| Formula | System | Functional | Remark | Shift of the vacuum level from the unmodified surface, relative to the potential deep in the slab [eV] |
|---|---|---|---|---|
| initially bare 4H-SiC(11-20) after adsorption of 1.9 Cl per nm² | 1.07 nm² cell | HSE06//r²SCAN+rVV10 | r2SCAN+rVV10 missed its lab check on level shifts | 0.26 |